Simulation summary

Within DFT-PBEsol, Be4Li2NaKP4 (space group C2/m, monoclinic) is found to have an avg. distance from P to its 3 NNs of 2.116 Å.